Calculated properties

Within r²SCAN+rVV10, the reaction O-SiHCl2* + OH → O-SiCl2* + H2O (hydrogen abstraction by a radical; following O-H* + SiHCl3 → O-SiHCl2* + HCl; the grafted Si is bonded to one O of the surface) on α-cristobalite SiO2(101) with 4.9 single silanols per nm² (1.63 nm² cell) (remark: the saddle covers only a later part of the step) is found to have a TS bond length of the new O-H bond of 1.28 Å, a TS bond length of the scissile Si-H bond of 1.72 Å and a saddle-point imaginary-mode frequency (lower bound) of 1150 cm^-1.
Within r²SCAN+rVV10, the etch step *OH + *OH → *O + H2O(g) (H2O forming from OH and a neighbouring OH; once the site has reacted with 2 HBr) on clean RuO2(110) (in-plane supercell area: 1.18 nm2) (remark: r2SCAN+rVV10's magnetism here may be an artefact) is found to have a r(O-H) at the TS, bond formed of 1.31 Å, an O-H separation at the saddle point (bond broken in the reaction) of 1.20 Å, an O-Ru distance at the transition state, a bond that the reaction breaks, shorter of two of 2.06 Å, a r‡(O-Ru), longer of two cleaved bonds of 3.08 Å and a lower bound for the TS imaginary mode (magnitude) of 1424 cm^-1.